First-principles data

## N_O defect in a-In-Ga-Zn-O with a cation ratio of In:Ga:Zn = 4:1:1, at an O site originally bonded to Ga at 2.07 Å, In at 2.18 Å, In at 2.19 Å, In at 2.20 Å
HSE06 results
remark: a learned potential made the glass; not checked against measurements, and a related check on crystals missed; one site in one model
transition level ε(1+/1−) measured from the VBM: 1.74 eV

## gaseous Zn(SMe)2⁻, doublet, anion of: bis(methanethiolato)zinc
ωB97X-D3(BJ) results
charge on the Zn atom from Hirshfeld population analysis (HPA): -0.01 e
Hirshfeld charge on each methanethiolato ligand: -0.50 e
Hirshfeld spin population on the Zn atom: 0.74
lowest Hirshfeld spin population on one methanethiolato ligand: 0.10
highest Hirshfeld spin population on one methanethiolato ligand: 0.16

## gas-phase dissociative ionization e⁻ + MoO(acac)2 → MoO(acac) + acac⁺ (rearranged) + 2 e⁻, acac: acetylacetonato
r²SCAN-D4//ωB97X-D3(BJ) results
remark: not checked against measurements; a ground state's spin is unsure
thermochemical threshold Eth(0 K): 12.47 eV

## gaseous LiH, name: lithium hydride
ωB97M-V//ωB97X-D3(BJ) results
remark: more diffuse functions might bind the anion more
weight of Li-centered 2s orbitals in the relaxed anion's excess-electron orbital: 58 %
weight of H-centered 1s orbitals in the relaxed anion's excess-electron orbital: 10 %
fraction of the relaxed anion's excess-electron orbital outside the occupied free-atom shells: 32 %
√⟨r²⟩ of the excess-electron orbital at the anion's equilibrium structure: 3.6 Å

## the reaction CH3C(O)CHCCH2* → CH3C(O)CHCCH* + H* on Al/Ir-terminated IrAl(110)
optB88-vdW//rev-vdW-DF2 results
remark: the same calculation in rev-vdW-DF2 missed its lab check
Ea from the adsorbed reactant: 0.60 eV
transition-state energy relative to the gas-phase reactant: -2.14 eV

## zinc-blende SiGe in F-43m, Ga on Si's site next to interstitial H, an ordered alloy, charge 0, atom: Ge with 1 H at 1.58 Å and 3 Si at 2.38 Å, 1.6 Å from the defect
r²SCAN ΔSCF results
remark: such values missed their lab check; one k-point can split like atoms by about 0.3 eV
Ge 2p BE shift vs. pristine crystal: 0.39 eV
initial-state term of ΔEB(Ge 2p) (defective minus perfect crystal): 0.35 eV
final-state relaxation contribution to the Ge 2p BE shift from the perfect-lattice value: 0.04 eV

## one tin atom on free-standing monolayer 1H-TaS2 with oxygen in place of one sulfur of the upper face
r²SCAN+rVV10 on rev-vdW-DF2 geometries results
remark: not checked against measurements; noisy, as this method makes the sheet falsely magnetic
Ea for penetration of the sheet from above, from the landing site: 5.78 eV
through-sheet diffusion barrier from below, starting at the landing site: 5.71 eV

## Mo monomer on Pt(111), unreacted with the surface
PBEsol results
remark: the same calculation in r2SCAN+rVV10 missed its lab check
−E_ads, relative to the free atom (positive for stable adsorption): 5.44 eV

## (0001)-oriented β-Si3N4 with surface concentrations of 6.0 × 10¹⁴ NH2/cm² and 6.0 × 10¹⁴ NH/cm², O atom (in C5MoO5; bonded to C; 5.4 Å above the adsorbate-free surface's top heavy atom) of the adsorbed product of the step Mo(CO)6 → Mo(CO)5* + CO, coverage 0.67 per nm²
r²SCAN+rVV10 results
remark: the product may have lower forms
O–C bond length: 1.15 Å

## ZnGaInO4 in P2/m, #10, Ga-site Os (OsGa), with its cations ordered, net spin 1 μB at charge +2 and 0 μB at charge +1
HSE06 results
remark: the spin is unsure; such values missed their lab check
emission bandwidth at 0 K for hole capture by a center of charge +1: 0.48 eV

## the reaction CF3* → CF2* + F* on Ir(111)
rev-vdW-DF2 results
remark: this method missed its lab check
Ea from the adsorbed reactant: 0.32 eV

## perovskite SrTiO3 with 1 Zn for Ti and 2 Nb for Ti in 4 formula units, lowest arrangement found, stress-free, space group P1, pseudocubic axes a ≤ b ≤ c, single domain at 0 K and fixed strain
PBEsol results
remark: the same calculation in r2SCAN+rVV10 missed its lab check; seems to include a switch that may be irreversible; the cell is polar, so this may be a frozen ferroelectric's response; omits the quantum motion that keeps real SrTiO3 non-polar
a-axis relative permittivity between −1 and +1 MV/cm: 156
induced dipole moment per unit volume along a at 1 MV/cm (stiffer bias polarity): 6.89 μC cm⁻²
energy storage density at 1 MV/cm along the a axis, in the stiffer sense: 2.95 J/cm³
induced polarization along the a axis at 1 MV/cm for the softer field polarity: 20.51 μC cm⁻²
stored energy density at 1 MV/cm along a (softer field polarity): 4.18 J/cm³

## surface step CH3C(CH2)N* + O* → CH3C(CH)N* + OH* on the (110) face of molybdenum
optB88-vdW//rev-vdW-DF2 results
remark: the same calculation in rev-vdW-DF2 missed its lab check
ΔE‡ from the separately adsorbed reactants: 1.31 eV

## amorphous ternary oxide containing indium and zinc in a mole ratio of 1 to 2, In atom (neighbours O at 2.07, 2.11, 2.12, 2.16 and 2.16 Å; nearest metal Zn at 2.99 Å; 2.58 Å from the defect) at interstitial H (charge +1; as a hydroxyl; nearest metals Zn at 2.5 Å, Zn at 2.6 Å, In at 2.6 Å, In at 2.6 Å and Zn at 2.8 Å)
LAK ΔSCF on r²SCAN geometries results
remark: not checked against measurements; a learned potential made the glass; without the cell's charged background, about 0.2 eV higher per unit of positive charge
EB(In 3d) − ⟨EB(In 3d, defect-free film)⟩: 0.07 eV

## the reaction Al(CH3CH(CH2)CH3)2(iPr-amd)* → Al(CH3CH(CH2)CH3)(iPr-amd)* + CH3CH(CH2)CH3* on Al-terminated θ-CuAl2(001), iPr-amd: N,N'-diisopropylacetamidinate
RPBE//rev-vdW-DF2 results
remark: the reactant is unbound in this method, so this means little
Ea from the adsorbed reactant: 1.16 eV

## O-vacancy defect near the interface of an amorphous HfO2 film on amorphous InGaZn4O7, 2.7 Å into the amorphous InGaZn4O7 from interface 1, at a site bonded to 1 Ga + 3 Zn
TASK results
remark: one site in one model; the glass itself may hold the carrier; includes a wider rearrangement of the stack; not converged with the cell's size; a lower structure may be missing; the same calculation in HSE06 missed its lab check
Et − Ev (+2/0), a-InGaZn4O7: 2.14 eV

## bare Mo(110) versus hydroxylated monoclinic ZrO2(-111), with 4.5 bridging OH per nm², initial uptake of MoCl5 after the inhibitor 3-hexyne (100 Pa; a layer with a one-molecule gap in each cell wherever it stays), precursor at 10 Pa
transition-state theory on rev-vdW-DF2//r²SCAN+rVV10 (no better than guessing on published processes) results
remark: this method missed its lab check on sticking probabilities; first steps on ideal surfaces, not a film's selectivity; this approach missed its lab check on selectivity; uptake on Mo(110) may be too high; uptake on ZrO2 is rough
base-10 logarithm of the uptake rate on Mo(110) relative to ZrO2 at 250 °C: 0.0
base-10 logarithm of the uptake rate on Mo(110) relative to ZrO2 at 400 °C: 0.0
base-10 logarithm of the uptake rate on Mo(110) relative to ZrO2 at 550 °C: 0.0

## TS for B penetration into the Ni/Si-terminated NiSi(111) surface, axes b < a < c, 1.3 B atoms/nm², between its most stable site on the surface and that up to 2.15 Å deep
rev-vdW-DF2 results
frequency ν of the softer of the two B vibrations perpendicular to the diffusion path, host held fixed: 520 1/cm
frequency ν of the stiffer of the two B vibrations perpendicular to the diffusion path, host held fixed: 699 1/cm

## wurtzite GaN with 4.17% Li and 8.33% Hf on the cation sublattice, stress-free, one quasi-random Ga42Hf4Li2N48 cell
r²SCAN+rVV10 results
ECN of N: 4.0
d_mean(N), bond length: 1.958 Å

## amorphous ternary oxide containing gallium and zinc in a mole ratio of 1 to 5, Zn atom (bonded to 4 O at 1.93 to 2.05 Å), defect-free, quenched sample 1
LAK on r²SCAN geometries results
remark: such values missed their lab check; a learned potential made the glass
⁶⁷Zn quadrupole coupling C_Q (eQV_zz/h): 23.5 MHz

## clean Cu(111), bis(cyclopentadienyl)cobalt adsorbed on a full inhibitor layer of acetylacetone (enol) (bound by Hacac → C5H7O2* + ½ H2; 2.7 per nm²), 1.48 nm² cell, gas at 10 Pa
transition-state theory on optB88-vdW//r²SCAN+rVV10 results
remark: not checked against measurements; the inhibitors move aside, over an unknown barrier; with estimated vibrations
log10 of the equilibrium site occupancy (fraction of sites) by the intact molecule at 250 °C, neglecting reactions: -4.6

## transition state in the aqueous cleavage of the Si-O bond of Si(CH3)2(OH)-OSi(OH)3 (a cluster model of a low-k organosilicate) by F⁻, 3 further explicit waters, etchant at 1 mol/L, direct path with no adduct; at this point: Si-F forms and Si-O breaks
B3LYP-D4/C-PCM results
Si(central)–O(leaving) bond length: 1.860 Å
unsigned wavenumber of the imaginary mode: 80 1/cm
Si-F distance (forming bond): 1.763 Å
bond angle between the attacking and departing groups: 82 °

## gas-phase reaction WMeCl5 → WCl5 + Me
a collision-limit estimate on r²SCAN-D4//PBE0-D3(BJ) results
remark: not checked against measurements; spin-orbit coupling is treated only roughly
log10 of the upper-bound first-order rate constant (s⁻¹) in the high-pressure limit at 200 °C: 7.2
log10 of the upper-bound first-order rate constant (s⁻¹) in the high-pressure limit at 300 °C: 9.0
log10 of the upper-bound first-order rate constant (s⁻¹) in the high-pressure limit at 400 °C: 10.3

## freestanding (001)-oriented HfO2 thin film 12 cation layers thick, cut from the ferroelectric orthorhombic Pca2_1 phase, polar axis c, with 1 × (OH⁻ added on the positive face and H⁺ added on the negative face) per 26 Å² cell
r²SCAN+rVV10 results
remark: not checked against measurements; sensitive to the arrangement of H
vacuum level of the positively polarized surface relative to the negatively polarized surface: 0.62 eV

## W self-diffusion along the Σ5 (310)[001] symmetric tilt grain boundary in bcc W
r2SCAN results
remark: this method missed its lab check
Arrhenius activation energy for diffusion along [001], including any point-defect formation term: 3.37 eV
Arrhenius activation energy for diffusion along [1-30], including any point-defect formation term: 4.05 eV
activation energy difference relative to bulk diffusion, along the easiest direction: -2.12 eV

## Hf0.5Zr0.5O2 in the tetragonal P42/nmc phase with 6.25% germanium substitution on the cation sublattice, clamped to the polar phase's (111) plane at 0% biaxial strain, in its own lowest orientation, one quasi-random Hf15Zr15Ge2O64 cell
r²SCAN+rVV10 results
V/N_cation: 33.25 Å3
in-plane film stress, averaged over the two in-plane directions (tensile > 0): -0.1 GPa

## gaseous Al(SH)3⁺, doublet, cation of: tris(sulfanyl)aluminium
ωB97X-D3(BJ) results
charge on the Al atom from Hirshfeld population analysis (HPA): 0.58 e
least positive Hirshfeld charge on one sulfanyl ligand: 0.04 e
most positive Hirshfeld charge on one sulfanyl ligand: 0.20 e
Hirshfeld spin population on the Al atom: 0.02
lowest Hirshfeld spin population on one sulfanyl ligand: 0.00
highest Hirshfeld spin population on one sulfanyl ligand: 0.50

## Si–H bond-breaking reaction of SiH2(GeH3)–H, a cluster model for SiGe, with HF2⁻(aq), 3 further explicit waters, etchant at 1 mol/L, associative path
ωB97M-V/C-PCM//B3LYP-D4 results
remark: this method missed its lab check
Gibbs free energy of the reactant complex relative to the separated reactants at 25 °C: 39.8 kJ mol⁻¹
G(TS1) − G(separated reactants) for Si–F formation at 25 °C: 56.8 kJ mol⁻¹
ΔGIM relative to the sum of the isolated reactants (adduct intermediate, T = 25 °C): 48.8 kJ mol⁻¹
relative Gibbs energy of TS2 (Si-H cleavage and H transfer, 25 °C, separated reactants = 0): 76.4 kJ mol⁻¹
G_rel of the product complex (25 °C, reference: infinitely separated reactants): -50.0 kJ mol⁻¹

## gas-phase dissociative electron attachment e⁻ + Ru(CO)4(NCMe) → Ru(CO)3(NCMe)⁻ + CO, NCMe: acetonitrile
r²SCAN-D4//ωB97X-D3(BJ) results
remark: not checked against measurements
thermochemical threshold Eth(0 K): 0.31 eV

## an adatom of Hf on free-standing monolayer 2H-MoTe2
HSE06 results
remark: the defect holds the carrier little better than the perfect sheet does; the same atoms are lower as another defect; a charge is only barely stable; such values missed their lab check
transition level ε(0/1−) measured from the VBM: 1.47 eV
transition level ε(0/1−) measured down from the CBM: 0.10 eV
vacuum-aligned ε(0/-1): -3.74 eV

## gas-phase reaction e + SiOBr2 → SiBr2 + O⁺ + 2e
ωB97M-V//ωB97X-D3(BJ) results
remark: not checked against measurements
thermochemical threshold Eth(0 K): 19.14 eV

## an adlayer of HCOO on Ru(0001), 1.02 nm² cell
rev-vdW-DF2 results
remark: a forced packing, past saturation
adsorbate formation energy, averaged over all adsorbates at 11.8/nm², with respect to H2O(g), CH4(g) and H2(g): 1.81 eV